DFT results

DFT-r2SCAN run on m-hafnium(IV) oxide, F_O defect, threefold O site, charge -1 finished: distance from F to Hf (the nearest Hf) = 2.10 Å, distance from F to Hf (the 2nd nearest Hf) = 2.18 Å, distance from F to Hf (the 3rd nearest Hf) = 2.25 Å, distance from F to O (the nearest O) = 2.50 Å, distance from F to O (the 2nd nearest O) = 2.56 Å